[DFT (PBEsol)] Ba4N2ClI [R-3m]: V/N = 29 A^3/atom
[r2SCAN+D3(BJ)] monoclinic AlGaTe2 [No. 8]: V/N = 31 A^3/atom